DFT results

[r2SCAN meta-GGA] amorphous indium zinc oxide with an atomic In:Zn ratio of 1:3, nearest metal to an H on metal at an O vacancy holding two H (charge +2) (remark: such values missed their lab check; a learned potential made the glass): ⁶⁷Zn nuclear quadrupole coupling constant C_Q (mean absolute value, 4 sites with Zn in that position) = 16.7 MHz, lowest absolute value of C_Q(⁶⁷Zn) across 4 Zn-occupied sites = 10.8 MHz, 4-site maximum of the magnitude of C_Q = eQV_zz/h for Zn-67 where the atom in question is Zn = 24.4 MHz, ⁶⁷Zn NQCC (C_Q) magnitude scatter (1σ, N = 4 Zn sites) = 5.7 MHz
[r2SCAN meta-GGA] non-crystalline In–Ga–Zn oxide with [In]:[Ga]:[Zn] = 1:3:6, metal atom (of those within 4 Å) whose 1s level changes most at an O vacancy (charge +2) (remark: such values missed their lab check; a learned potential made the glass; some sites aren't minima in HSE06; some sites include a lasting rearrangement of the glass): ⁶⁷Zn nuclear quadrupole coupling constant C_Q (mean absolute value, 12 sites with Zn in that position) = 45.8 MHz, lowest absolute value of C_Q(⁶⁷Zn) across 12 Zn-occupied sites = 12.5 MHz, 12-site maximum of the magnitude of C_Q = eQV_zz/h for Zn-67 where the atom in question is Zn = 58.7 MHz, ⁶⁷Zn NQCC (C_Q) magnitude scatter (1σ, N = 12 Zn sites) = 14.9 MHz, size of the quadrupole coupling C_Q of ⁶⁷Zn (mean over the 9 sites where it's bonded to 3 O) = 53.4 MHz, size of the quadrupole coupling C_Q of ⁶⁷Zn (mean over the 3 sites where it's bonded to 4 O) = 23.1 MHz
[LAK on r2SCAN geometries] a-InGaZnO₄ obtained at a quenching rate of 270 K ps⁻¹, metal atom (of those within 4 Å) whose 1s level changes most at interstitial H (charge +1) (remark: such values missed their lab check; a learned potential made the glass; some sites include a lasting rearrangement of the glass): ⁶⁷Zn nuclear quadrupole coupling constant C_Q (mean absolute value, 12 sites with Zn in that position) = 35.0 MHz, lowest absolute value of C_Q(⁶⁷Zn) across 12 Zn-occupied sites = 16.5 MHz, 12-site maximum of the magnitude of C_Q = eQV_zz/h for Zn-67 where the atom in question is Zn = 52.8 MHz, ⁶⁷Zn NQCC (C_Q) magnitude scatter (1σ, N = 12 Zn sites) = 12.2 MHz, size of the quadrupole coupling C_Q of ⁶⁷Zn (mean over the 4 sites where it's bonded to 3 O) = 49.0 MHz, size of the quadrupole coupling C_Q of ⁶⁷Zn (mean over the 7 sites where it's bonded to 4 O) = 29.6 MHz
[r2SCAN meta-GGA] non-crystalline In–Ga–Zn oxide with [In]:[Ga]:[Zn] = 1:1:2, metal with a share of the trapped electrons at an O vacancy (charge 0) (remark: such values missed their lab check; a learned potential made the glass; some sites may ionize in a larger cell; most sites include a lasting rearrangement of the glass): ⁶⁷Zn nuclear quadrupole coupling constant C_Q (mean absolute value, 5 sites with Zn in that position) = 21.7 MHz, lowest absolute value of C_Q(⁶⁷Zn) across 5 Zn-occupied sites = 8.9 MHz, 5-site maximum of the magnitude of C_Q = eQV_zz/h for Zn-67 where the atom in question is Zn = 39.1 MHz, ⁶⁷Zn NQCC (C_Q) magnitude scatter (1σ, N = 5 Zn sites) = 15.0 MHz